amorphous InGaZnO₄, Ga atom (bonded to 4 O; to 5 O without the defect; 3.66 Å from the defect) at an O vacancy holding one H (charge +1; as H on metal; the missing O was bonded to 2 Ga and 1 Zn; nearest metals Ga at 1.8 Å, Zn at 2.0 Å, Ga at 2.8 Å, Zn at 3.2 Å and In at 3.3 Å); LAK on r²SCAN geometries (remark: such values missed their lab check; a learned potential made the glass); ⁷¹Ga quadrupole coupling constant (C_Q): 22.6 MHz